crystal & space group & case & theory & remark & result \\
\hline
wurtzite AlN with Gd on 16.7% of the cation sites & - & (0001) film at -3% biaxial strain, one quasi-random Al40Gd8N48 cell, single domain & DFT-LDA & not checked against measurements & stress-form piezoelectric constant (e33) 1.11 C/m²; stress-form piezoelectric constant (e31) -0.80 C/m²; stress-form piezoelectric constant (e15) -0.70 C/m²; clamped-film piezoelectric coefficient e31,f -1.21 C/m² \\
Au_3 cluster adsorbed on Rh(111) & - & unreacted with the surface & r²SCAN+rVV10 & this method missed its lab check; the slab's magnetism may be an artefact & energy of the heaped or upright form less the flat-lying form 1.04 eV \\
an interstitial O2 molecule in amorphous In-Zn oxide (In:Zn = 1:2) & - & at a site beside a void where it rests at charge 0 as a triplet O2 molecule, with O bonded to Zn at 2.17 Å, Zn at 2.43 Å, and O bonded to no metal & HSE06 (relaxed in HSE06) & a learned potential made the glass; not checked against measurements, and a related check on crystals missed; one site in one model & correlation energy U 0.86 eV \\
amorphous InGaZnO4 of low density (5.53 g/cm³) & - & O atom (bonded to 1 In and 2 Ga; 3.06 Å from the defect) at an O vacancy holding one H (charge +1; as H on metal; the missing O was bonded to 2 In and 1 Zn; nearest metals In at 1.9 Å, In at 2.0 Å, In at 3.2 Å, Zn at 3.4 Å and In at 3.4 Å) & r2SCAN meta-GGA & not checked against measurements; a learned potential made the glass; includes a lasting rearrangement of the glass; without the cell's charged background, about 0.2 eV higher per unit of positive charge; with the core hole its sign may differ & O 1s binding energy shift in the initial-state approximation, relative to the O mean in the pristine film 0.32 eV; initial-state O 1s core-level binding energy shift relative to the same atom in the defect-free structure -0.18 eV \\
otherwise H-covered Ge(001)-2×1, strained by −3.0% in its plane & - & reaction B2H6(g) → BH3* + BH3(g) (dissociative adsorption) at the two atoms of one dimer (bare Ge and bare Ge), 2.41 nm² cell & RPBE//r²SCAN+rVV10 & not checked against measurements & adsorption energy of the reactant before it reacts (negative values mean binding) 0.21 eV; net reaction energy including product desorption, from separated reactants to separated products 1.43 eV; reaction energy from separated reactants to separated products, best site found 1.07 eV \\
amorphous Al2O3 with 7.2 F per nm² & - & reaction Al(PMe3)* + 3 F* → Al vacancy + AlF3(PMe3)(g) at a top Al atom (originally bonded to 2 O and 2 F), 1.11 nm² cell & rev-vdW-DF2//r²SCAN+rVV10 & not checked against measurements; one patch of a glass that a learned potential made; the surface is metastable, as it has a lower form & E_des of the etch product 2.76 eV \\
H_i near the interface of nitrided SiO2 with polar-face 4H-SiC & - & 1.5 Å into the amorphous SiO2 from interface 1, the Si face, (0001), of 4H-SiC against nitrided SiO2, bonded to 1 C at charge +2, bonded to 1 C at charge -1 & r2SCAN meta-GGA & one site in one model; includes a wider rearrangement of the stack; the same calculation in HSE06 missed its lab check & thermodynamic transition level ε(0/-1) relative to the 4H-SiC valence band maximum 2.40 eV \\
the aqueous cleavage of the Si-N bond of Si(CH3)(NH2)2-NHSiH3 (a cluster model of SiCN) by HF & - & 3 further explicit waters, etchant at 1 mol/L, associative path & ωB97M-V/SMD//B3LYP-D4 & this method missed its lab check & Gibbs energy of the seventh transition state relative to the separated reactants (Si-N breaks, 25 °C) -4.0 kJ/mol; free energy of the product complex with respect to the isolated reactants at 25 °C -67.4 kJ/mol \\
isolated neutral N–Ir diatomic system & - & lowest electronic state found, the interaction energy over the bare nuclei's repulsion & scalar-relativistic r²SCAN & not checked against measurements; lacks spin-orbit coupling, which matters here & screening function at r = 0.8 Å 0.0139; screening function at r = 0.9 Å 0.00851; screening function at r = 1 Å 0.00497; screening function at r = 1.1 Å 0.00260; screening function at r = 1.2 Å 0.00100; screening function at r = 1.3 Å -3.69e-05 \\
NiSi & Pnma & tungsten incorporated on the silicon sublattice (WSi) & RPBE + defect scattering theory & not checked against measurements & orientationally averaged specific residual resistivity (dilute limit) 45.3 μΩ cm per at.% \\
hcp Co & - & lithium substitutional (LiCo) & DFT (PBEsol) & the same calculation in RPBE missed its lab check & V_rel 0.1 Å^3; slope of the defect formation energy versus biaxial strain in the (001) plane (tensile positive) 6 meV/%; ∂E_form/∂ε for [100] uniaxial loading with free lateral relaxation, tensile strain positive 2 meV/% \\
one Fe atom on free-standing pristine monolayer 1H-WSe2 & - & - & HSE06+rVV10 on r²SCAN+rVV10 geometries & not checked against measurements; the saddle is unconfirmed; assumes that the spin changes freely & activation energy for penetration of the sheet from the site where it lands 0.43 eV \\
acid–base equilibrium [Ru(C2H3N3)(H2O)5]³⁺ ⇌ H⁺ + [Ru(C2H3N3)(OH)(H2O)4]²⁺ in aqueous medium & - & ligand, in any protonation state: 1,2,4-triazole & LC-ωPBE-D3(BJ)/SMD//B3LYP-D4 with no outer waters and a literature proton hydration energy & the same calculation in ωB97M-V/SMD missed its lab check; the method's mean absolute error on like measurements is 4.1 log units & pK_a at 25 °C -3.5 \\
alpha-GeTe & - & iridium incorporated on the germanium sublattice (IrGe) & G₀W₀@r²SCAN + r²SCAN+rVV10 relaxation energies & spin-orbit coupling matters here, and is left out; less sure for a partly filled d or f shell; not converged with the cell's size; not checked against measurements & E(3-/1+) - E_VBM 0.36 eV \\
a shorted capacitor of tetragonal (P4mm) BaTiO3 (001) between VN(001) electrodes & - & 17 cation planes thick, ending in BaO, rock-salt VN strained to fit the film, abrupt single-domain model & LDA on r²SCAN+rVV10 geometries & not checked against measurements; carriers spilled into the film in r2SCAN+rVV10, so barriers and fields reflect a pinned band edge, not the interface & out-of-plane electric field E_z inside the film (negative if antiparallel to P) 1.5 MV/cm \\
Zr2Al & I4/mcm & - & r2SCAN meta-GGA & not checked against measurements & (ħω_p,a)² 11.5 eV²; squared Drude plasma frequency (ħω_p)² along c 19.8 eV² \\
adsorbed Ta(CH3O)5 on the aluminum-terminated (110) surface of Al3Ta already bearing 7.5 CH3 per square nanometer & - & 1.86 nm² cell & RPBE//rev-vdW-DF2 & a rough estimate, and no saddle; the path's top lies elsewhere & energy barrier for the molecule to penetrate the adlayer, relative to the gas phase 3.60 eV \\
amorphous gallium zinc oxide with an atomic Ga:Zn ratio of 1:2 & - & Zn atom (bonded to 4 O; 2.51 Å from the defect) at interstitial H (charge -1; as a hydroxyl; nearest metals Zn at 2.4 Å, Ga at 2.5 Å, Zn at 2.5 Å, Zn at 2.5 Å and Ga at 3.0 Å) & HSE06 on r²SCAN geometries & such values missed their lab check; a learned potential made the glass; metals trap two of the electrons, and in HSE06 such forms are almost never as stable as charge +1 & C_Q (e²qQ/h) of ⁶⁷Zn -16.2 MHz \\
N_O in amorphous In-Ga-Zn-O (In:Ga:Zn = 5:1:3) & - & at an O site originally bonded to Zn at 1.91 Å, Zn at 1.98 Å, In at 2.16 Å, In at 2.23 Å & HSE06 (relaxed in HSE06) & a learned potential made the glass; not checked against measurements, and a related check on crystals missed; one site in one model & correlation energy U -0.64 eV \\
substitutional N on the O site in amorphous In-Zn-O (In:Zn = 1:1) & - & mean over sites & HSE06 hybrid DFT & a learned potential made the glass; not checked against measurements, and a related check on crystals missed & reaction energy for filling the oxygen vacancy with ½N2 (charge state 0 → -1, Fermi level at the CBM, negative if favorable) 1.05 eV; reaction energy for filling the oxygen vacancy with ½N2 (charge state +2 → -1, Fermi level at the CBM, negative if favorable) 1.40 eV \\
H-free a-SiO_xC_y with 9 at.% C (cell composition Si42C10O64) & - & reaction Si-O + H2O → Si-OH + H-O of one molecule with one Si-O bond, at one 1.67 Å bond picked for a low transition state, with the attacked Si bonded to 4 O, and the leaving O to 2 Si at an angle of 133° to the bond & r²SCAN+rVV10 & the glass is a bond-switching model; other bonds change too & ZPE correction to the energy of the unreacted molecule next to the bond (relative to the free gas and bare glass) 0.12 eV \\
Mo(CO)6* fragmentation step giving Mo(CO)5* + CO* on an Mo(111) slab & - & - & RPBE//rev-vdW-DF2 & this method puts whole depositions too far uphill & reaction energy with each species adsorbed separately -0.68 eV \\
clean Si(001)-2×1 & - & reaction Sn (adatom) + Si (top layer) → Sn (top layer) + Si (adatom) (an adatom's exchange into the top layer), 2.36 nm² cell & RPBE//r²SCAN+rVV10 & not checked against measurements; a bare dimer is flat rather than buckled in some state; a structure isn't fully relaxed; its electronic state is in doubt & energy barrier 1.21 eV; reverse barrier 0.96 eV; overall reaction barrier, maximum energy rise from any state to a subsequent state 1.21 eV \\
reaction VH(g) → V(g) + H(g) & - & - & PBE0-D3(BJ)//ωB97X-D3(BJ) & not checked against measurements; a ground state's spin is unsure & D_0 2.83 eV \\